DFT results

- isokite (CaMg(PO<sub>4</sub>)F): r²SCAN V/N 11 Å^3/atom
- TiV4S8 [P63/mmc]: r²SCAN magnetic moment per atom 0.0 μB/atom